Computed values

compound	space group	functional	remark	energy of mixing from Mn2CoNi and W2CoNi in the Pmmm structure [meV/atom]
MnW$_{3}$Co$_{2}$Ni$_{2}$	Fmm2	PBEsol	doubtful: it includes the strain energy of another functional's geometry	-15.89